{"formula": "TiSi2", "sg": "Fddd", "case": "randomly placed Cl atoms on Si sites, 6.2 per 100 lattice sites, or 9% of the Si sites", "xc": "LDA on PBEsol geometries", "electronic density of states at the Fermi energy, N(EF) [states/(eV atom)]": 0.36}
{"formula": "ordered Hf₀.₅Zr₀.₅O₂", "sg": "Pc, #7", "case": "yttrium replacing hafnium, polar orthorhombic phase, Hf/Zr in alternating (001) planes, q = +1, S = 1, approx. C1 symmetry", "xc": "DD-PBE0 on HSE06 geometries", "remark": "a lower, rearranged state exists; the defect's images may have set the spin's place", "spin population summed over all Hf atoms [electrons]": -0.04, "spin population summed over all O atoms [electrons]": 2.07, "spin population summed over all Y atoms [electrons]": 0.00, "spin population summed over all Zr atoms [electrons]": -0.04}
{"formula": "one S atom on free-standing monolayer h-BN with a four-atom hole (one N and its three neighbours) whose 6 rim atoms are replaced by O", "xc": "transition-state theory on HSE06-D3(BJ) on r2SCAN+rVV10 geometries", "remark": "not checked against measurements; a lower path may be missing; the atom probably desorbs more easily than it passes; rough, by a factor of ten or more; no tunnelling", "lg(k_cross/s⁻¹) for the barrier through the sheet (from the landing site, 25 °C)": -5.6, "lg(k_cross/s⁻¹) for the barrier through the sheet (from the landing site, 400 °C)": 3.6}
{"formula": "bare (100) face of Si₀.₅Ge₀.₅ reconstructed into a p(2×2) pattern of tilted dimers", "case": "one impact of a neutral 35 eV Ar atom, incident along the normal, aimed at a point 0.1 Å from the highest atom, which is Ge, on a line that passes 0.09 Å from Ge at the top and 1.84 Å from Ge 1.7 Å below the top, slab at 0 K, depths below the host's highest atom, negative above it", "xc": "r2SCAN molecular dynamics", "remark": "one trajectory, not a mean", "Ek(slab) after 1 fs [eV]": 0.00, "Ek(slab) after 6 fs [eV]": 0.00, "Ek(slab) after 11 fs [eV]": 0.00, "Ek(slab) after 16.2 fs [eV]": 0.08, "Ek(slab) after 23.4 fs [eV]": 9.30, "Ek(slab) after 43.8 fs [eV]": 30.01}
{"formula": "w-Al₀.₆₇Sc₀.₃₃N(0001) capacitor (Mo(110) electrodes, shorted, V = 0)", "case": "8 cation planes thick, ordered alloy with zigzag chains of the rarer cation, bcc Mo strained to fit the film, abrupt single-domain model, with Al in place of the metal of the electrode's first plane at its top interface, polarized away from the top interface, planes counted from the interface that the polarization points away from", "xc": "r2SCAN+rVV10", "remark": "not checked against measurements; an electrode reconstructed", "layer-resolved density of states at EF for cation layer 1 [per eV per cation]": 0.044, "layer-resolved density of states at EF for cation layer 2 [per eV per cation]": 0.0033, "layer-resolved density of states at EF for cation layer 3 [per eV per cation]": 0.00090, "layer-resolved density of states at EF for cation layer 4 [per eV per cation]": 0.00015, "layer-resolved density of states at EF for cation layer 5 [per eV per cation]": 0.00028, "layer-resolved density of states at EF for cation layer 6 [per eV per cation]": 0.0013}
{"formula": "a free-standing (101) film of 6 cation layers cut from tetragonal (P42/nmc) Hf0.5Zr0.5O2", "case": "indexed on a 3.6 × 3.6 × 5.2 Å cell, Hf and Zr in alternate planes, with 2 H2O taken up on each face, doped with 1 Ti for Hf per 45 Å² cell, dopants in the middle layers", "xc": "r2SCAN+rVV10", "remark": "not checked against measurements; the doped film is only metastable; sensitive to the arrangement of H; its sign can depend on which middle layer the dopants took", "doping-induced change in the work function difference between faces (initially higher vacuum-level face minus initially lower) [eV]": -0.02}
{"formula": "metathesis reaction PtCl₂(CO)₂ + GeH₄ → PtHCl(CO)₂ + GeH₃Cl in the gas phase", "xc": "CCSD(T)//ωB97X-D3(BJ)", "remark": "not checked against measurements; its basis overbinds saddles with such heavy atoms, so the barrier is probably too low", "enthalpy of the singlet transition state for step 1 of 2 relative to the separated reactants at 298 K [kJ/mol]": 96.6}
{"formula": "disilicon dinitride oxide (Si₂N₂O)", "case": "primary knock-on silicon atom, in sinoite (c < b < a), an atom bonded to 3 N and 1 O in a 200-atom cell at 0 K, recoiling about 3° off a bond toward the bonded neighbour, 3° off-bond, 97° from the c axis, 0.1 Å from the O atom 1.6 Å ahead, one 32.6 eV recoil event", "xc": "r2SCAN molecular dynamics", "number of nitrogen vacancies remaining": 0.00, "number of oxygen vacancies remaining": 1, "number of silicon vacancies remaining": 0.00, "total number of atoms left in interstitial, off-lattice or antisite positions": 1, "number of atoms that replaced another atom of the same element": 0.00, "final PKA distance d_final from its starting site [Å]": 0.3}
{"formula": "free-standing ZrO₂ slab (parent phase: monoclinic P21/c, orientation: (001), cation layers: 6)", "case": "2×1, no adsorbates, 2 N_O + 1 V_O / 54 Å², dopants in cation layer 2 counted from the surface", "xc": "one-shot HSE06 on r2SCAN+rVV10 orbitals and geometries", "remark": "not checked against measurements; includes a move of the O vacancy to the surface", "N dopant formation energy with NH₃ as the source and H₂O as the sink [eV per N]": 2.696}
{"formula": "hydroxylated bixbyite In2O3(111), with 3.4 bridging OH per nm²", "case": "In atom (in CH4InO; bonded to O and C, and to 2 O of the surface) of the adsorbed product of the step O-InMe2* + H2O → O-InMe(OH)* + CH4 (earlier: InMe3 binds at O-H and loses Me as CH4), coverage 0.56 per nm²", "xc": "r2SCAN ΔSCF on r2SCAN+rVV10 geometries", "remark": "not checked against measurements; the product may have lower forms", "In 3d5/2 core-level shift vs. In bonded to 3 C in gas-phase TMIn [eV]": -1.25, "In 3d5/2 ΔBE (initial state) relative to In bonded to 3 C in gaseous trimethylindium (TMIn) [eV]": -0.31, "screening part of the In 3d5/2 shift with respect to In bonded to 3 C in gaseous trimethylindium [eV]": -0.94}
{"formula": "am-Ga₂O₃", "case": "Ga atom (bonded to 4 O; 3.94 Å from the defect) at interstitial H (charge +1; as a hydroxyl; nearest metals Ga at 2.4 Å, Ga at 2.5 Å, Ga at 2.7 Å, Ga at 3.0 Å and Ga at 3.5 Å)", "xc": "r2SCAN meta-GGA", "remark": "not checked against measurements; a learned potential made the glass; includes a lasting rearrangement of the glass; without the cell's charged background, about 0.2 eV higher per unit of positive charge; with the core hole its sign may differ", "initial-state contribution to the Ga 1s binding energy shift from the average over Ga atoms in the defect-free film [eV]": 0.28, "defect-induced initial-state shift in the Ga 1s binding energy of the same atom [eV]": 0.10}
{"formula": "Pb diffusion along the Σ11 (113)[11̄0] symmetric tilt grain boundary in fcc Rh", "xc": "RPBE", "remark": "the same calculation in r2SCAN missed its lab check", "Ea along [11̄0], with any defect formation energy included [eV]": 2.21, "Ea along [332̄], with any defect formation energy included [eV]": 2.82, "activation energy in the easiest direction minus the bulk value [eV]": -0.79, "minimum Qgb plus segregation energy, relative to lattice diffusion [eV]": -1.25}
{"formula": "diamond (carbon)", "case": "gold at a substitutional site, net spin moment: 1 μB for charge +2, 2 μB for charge +1", "xc": "HSE06 hybrid DFT", "remark": "the spin is unsure; such barriers missed their lab check, and real ones can be far lower", "nonradiative hole capture barrier in the Marcus approximation, charge state +1 before capture [eV]": 0.23}
{"formula": "HfO2", "sg": "Pca21", "case": "F on O's site next to Sc on Hf's site, charge -1, spin 1/2, on the O site with 3 Hf at a mean 2.10 Å, about C1 symmetry, nucleus: Hf with 7 O at 2.04 to 2.26 Å, 3.25 Å from the atom with the most spin", "xc": "PBEsol on HSE06 geometries", "remark": "this charge is never the stable one; the electron may be partly the host's own", "Voronoi atomic spin population ρ [electrons]": 0.203}
{"formula": "hafnium carbide (HfC)", "sg": "Fm3̄m, #225", "case": "gallium replacing carbon", "xc": "RPBE on r2SCAN geometries", "remark": "not checked against measurements", "solution energy of Ga relative to bulk Ga and diamond [eV]": 3.89}
{"formula": "Zr", "sg": "P63/mmc", "case": "interstitial F, under 1 bar of F2, if no compound forms", "xc": "RPBE on rescaled r2SCAN geometries", "remark": "not checked against measurements; beyond the dilute limit, so only a formal value", "log10 of the fluorine solubility (atoms per host atom) at 100 °C": 40.1, "log10 of the fluorine solubility (atoms per host atom) at 400 °C": 20.4, "log10 of the fluorine solubility (atoms per host atom) at 800 °C": 11.3}